- amorphous InGaZnO4 with 6.9 OH per nm², O atom (in C4H13N2OSn; bonded to H and Sn; donating an H bond to O) of the adsorbed product of the step O-Sn(NMe2)3* + H2O → O-Sn(NMe2)2(OH)* + HNMe2 (earlier: Sn(NMe2)4 binds at O-H and loses NMe2 as HNMe2), coverage 0.86 per nm²: HSE06 ΔSCF on r2SCAN+rVV10 geometries (remark: its lab check passed, but had no case like this; one small patch, and a learned potential made the glass; the surface is metastable, as it has a lower form; the product may have lower forms) O 1s binding energy (referenced to the vacuum level of the adsorbate-free surface, calibrated to one measured line) 535.32 eV, ΔE_B(O 1s) relative to the substrate line 0.78 eV
- bare amorphous Al2O3 substrate, surface O atom (bonded to H and 2 Al; donating an H bond to O; 1.3 Å below the adsorbate-free surface's top heavy atom) beside reacted acetylacetone (enol) (split into C5H7O2 (on Al) and H (on O)), coverage 0.90 per nm²: PBEsol ΔSCF on r2SCAN+rVV10 geometries (remark: one small patch, and a learned potential made the glass; other products may be lower) O 1s binding energy (referenced to the vacuum level of the adsorbate-free surface, calibrated to one measured line) 538.61 eV, ΔE_B(O 1s) relative to the substrate line 1.72 eV
- Si(100)-(2×1) slab with one OH at the same end of every dimer in a row and one H at the opposite end, O atom (in C4H12O4Ti; bonded to C and Ti, and to Si of the surface) of reacted Ti(OMe)4 (turned into C4H13O5Ti (with OH from the slab, on Si)), coverage 0.85 per nm²: PBEsol ΔSCF on r2SCAN+rVV10 geometries (remark: its lab check passed, but had no case like this; the surface is metastable, as it has a lower form; other products may be lower) O 1s binding energy (referenced to the vacuum level of the adsorbate-free surface, calibrated to one measured line) 537.04 eV
- α-cristobalite SiO2(101) with 4.9 Q³ silanols/nm², surface O atom (bonded to Si, and to Hf of the adsorbate; 0.3 Å below the adsorbate-free surface's top heavy atom) beside the adsorbed product of the step O-Hf(NEtMe)3* + AcOH → O-Hf(NEtMe)2(OAc)* + HNEtMe (earlier: Hf(NEtMe)4 binds at O-H and loses NEtMe as HNEtMe), coverage 0.61 per nm²: PBEsol ΔSCF on r2SCAN+rVV10 geometries (remark: its lab check passed, but had no case like this; the product may have lower forms) O 1s binding energy (referenced to the vacuum level of the adsorbate-free surface, calibrated to one measured line) 536.33 eV, ΔE_B(O 1s) relative to the substrate line -1.61 eV
- hydroxyl-terminated wurtzite ZnO(0001) with bridging OH at a surface density of 5.6 nm⁻², surface O atom (bonded to Zn, and to C of the adsorbate; accepting an H bond from O; 0.6 Å above the adsorbate-free surface's top heavy atom) beside intact adsorbed CO, coverage 0.92 per nm²: r2SCAN ΔSCF on r2SCAN+rVV10 geometries (remark: the slab has an unscreened polarization field; the slab's own field lowers the top's lines by roughly 0.2 eV against the substrate's; a bond of the surface opens) O 1s binding energy (referenced to the vacuum level of the adsorbate-free surface, calibrated to one measured line) 534.42 eV, ΔE_B(O 1s) relative to the substrate line 1.14 eV, initial-state contribution to the O 1s core-level shift relative to the substrate peak 0.50 eV
- clean monoclinic HfO2(-111) surface, surface O atom (bonded to 2 Hf, and to Ti of the adsorbate; level with the adsorbate-free surface's top heavy atom) beside reacted TiI4 (split into I3Ti (on Hf and O) and I (on Hf)), coverage 0.76 per nm²: PBEsol ΔSCF on r2SCAN+rVV10 geometries (remark: its lab check passed, but had no case like this; other products may be lower) O 1s binding energy (referenced to the vacuum level of the adsorbate-free surface, calibrated to one measured line) 535.82 eV, ΔE_B(O 1s) relative to the substrate line 0.17 eV
- clean monoclinic ZrO2(-111) surface, O atom (in CH3O; bonded to C, and to 2 Zr of the surface) of reacted SiMe3(OMe) (split into C3H9Si (on O) and CH3O (on Zr)), coverage 0.75 per nm²: PBEsol ΔSCF on r2SCAN+rVV10 geometries (remark: its lab check passed, but had no case like this; other products may be lower) O 1s binding energy (referenced to the vacuum level of the adsorbate-free surface, calibrated to one measured line) 536.13 eV, ΔE_B(O 1s) relative to the substrate line 0.79 eV
- m-HfO2(010) with TiN(001) top and bottom electrodes, O atom (bonded to 1 Si at 1.68 Å and 2 Hf at 2.15 to 2.31 Å; bonded to the added Si; 2.1 Å into the monoclinic HfO2(010) from the electrode's outer plane) at Si on Ti's site (0.5 Å outside the electrode's outer plane) in a stack: PBEsol ΔSCF on r2SCAN geometries (remark: atoms' shifts narrowly missed their lab check; one small model of the interface; the stack has a lower, rebuilt form; the oxide's binding energies are probably too high) O 1s BE (vs. E_F, calibrated to one measured line) 531.36 eV
- bare GaN (10-10) substrate, O atom (in C6O5W; bonded to C; 5.1 Å above the adsorbate-free surface's top heavy atom; one of 2 alike) of reacted W(CO)6 (split into C6O5W (on Ga and N) and O (on Ga)), coverage 1.01 per nm²: HSE06 ΔSCF on r2SCAN+rVV10 geometries (remark: its lab check passed, but had no case like this; other products may be lower) O 1s binding energy (referenced to the vacuum level of the adsorbate-free surface, calibrated to one measured line) 537.94 eV
- clean Cu(111), O atom (bonded to C and Hf, and to Cu of the surface; one of 2 alike) of intact adsorbed Hf(OtBu)4, coverage 0.67 per nm²: RPBE ΔSCF on r2SCAN+rVV10 geometries (remark: its lab check passed, but had no case like this) O 1s binding energy (referenced to the Fermi level, calibrated to one measured line) 530.66 eV
- hydroxylated (111) surface of bixbyite-type Y2O3 with a bridging OH coverage of 3.1 nm⁻², O atom (in C2H5O; bonded to C, and to Y of the surface; accepting 2 H bonds from O) of reacted EtOH (split into C2H5O (on Y) and H (on O)), coverage 0.52 per nm²: PBEsol ΔSCF on r2SCAN+rVV10 geometries (remark: its lab check passed, but had no case like this; other products may be lower) O 1s binding energy (referenced to the vacuum level of the adsorbate-free surface, calibrated to one measured line) 534.30 eV, ΔE_B(O 1s) relative to the substrate line 1.15 eV
- β-Si3N4(0001) with 6.0 OH and 6.0 NH per nm², surface O atom (bonded to Si, and to Ti of the adsorbate; accepting an H bond from N; 0.1 Å above the adsorbate-free surface's top heavy atom) beside reacted Ti(NMe2)4 (turned into C8H25N4Ti (with H from the slab, on O)), coverage 0.67 per nm²: PBEsol ΔSCF on r2SCAN+rVV10 geometries (remark: its lab check passed, but had no case like this; the surface is metastable, as it has a lower form; other products may be lower) O 1s binding energy (referenced to the vacuum level of the adsorbate-free surface, calibrated to one measured line) 535.62 eV
- bare hexagonal La2O3(0001), surface O atom (bonded to 4 La; 0.8 Å below the adsorbate-free surface's top heavy atom) beside intact adsorbed HfCl4, coverage 0.83 per nm²: HSE06 ΔSCF on r2SCAN+rVV10 geometries (remark: its lab check passed, but had no case like this; a little less sure, as it converged slowly) O 1s binding energy (referenced to the vacuum level of the adsorbate-free surface, calibrated to one measured line) 533.04 eV
- bare W(110), O atom (bonded to N, and to W of the surface) of intact adsorbed N2O, coverage 0.88 per nm²: RPBE ΔSCF on r2SCAN+rVV10 geometries (remark: its lab check passed, but had no case like this; at best metastable, as a reacted form is lower) O 1s binding energy (referenced to the Fermi level, calibrated to one measured line) 530.70 eV
- TiN(111) with a mixed O/OH termination (O:OH = 2:1) filling all sites of the next N layer, surface O atom (bonded to 3 Ti, and to C of the adsorbate; 0.1 Å above the adsorbate-free surface's top heavy atom) beside reacted CF2 (turned into CHF2 (with H from the slab, on O)), coverage 1.08 per nm²: RPBE ΔSCF on r2SCAN+rVV10 geometries (remark: its lab check passed, but had no case like this; an idealized termination; other products may be lower) O 1s binding energy (referenced to the Fermi level, calibrated to one measured line) 532.99 eV
- hydroxylated rutile SnO2(110), 4.7 OH_t and 4.7 OH_b per nm², surface O atom (bonded to 2 Sn, and to Ga of the adsorbate; 0.7 Å below the adsorbate-free surface's top heavy atom; one of 2 alike) beside the adsorbed product of the step O-H* + O-GaMe2* → (O)2GaMe* + CH4 (earlier: GaMe3 binds at O-H and loses Me as CH4), coverage 0.78 per nm²: HSE06 ΔSCF on r2SCAN+rVV10 geometries (remark: its lab check passed, but had no case like this; the product may have lower forms) O 1s binding energy (referenced to the vacuum level of the adsorbate-free surface, calibrated to one measured line) 535.42 eV, ΔE_B(O 1s) relative to the substrate line -0.61 eV
- Ru(0001)-p(2×2)-O (θ = 1/4, hcp sites), O atom (bonded to H and C; donating an H bond to O) of intact adsorbed 2,2,6,6-tetramethyl-3,5-heptanedione (enol), coverage 0.57 per nm²: PBEsol ΔSCF on r2SCAN+rVV10 geometries (remark: its lab check passed, but had no case like this) O 1s binding energy (referenced to the Fermi level, calibrated to one measured line) 532.66 eV
- bare Ge(100), with buckled dimers (p(2×2)), O atom (bonded to C, and to Ge of the surface) of intact adsorbed acetone, coverage 0.78 per nm²: r2SCAN ΔSCF on r2SCAN+rVV10 geometries O 1s binding energy (referenced to the vacuum level of the adsorbate-free surface, calibrated to one measured line) 535.11 eV
- amorphous Ta2O5 bearing 4.7 OH groups per square nanometer, surface O atom (bonded to 2 Ta, and to Ti of the adsorbate; 1.8 Å below the adsorbate-free surface's top heavy atom) beside the adsorbed product of the step O-H* + Ti(OiPr)4 → O-Ti(OiPr)3* + iPrOH, coverage 0.79 per nm²: HSE06 ΔSCF on r2SCAN+rVV10 geometries (remark: its lab check passed, but had no case like this; one small patch, and a learned potential made the glass; the surface is metastable, as it has a lower form; the product may have lower forms) O 1s binding energy (referenced to the vacuum level of the adsorbate-free surface, calibrated to one measured line) 535.02 eV, ΔE_B(O 1s) relative to the substrate line -0.30 eV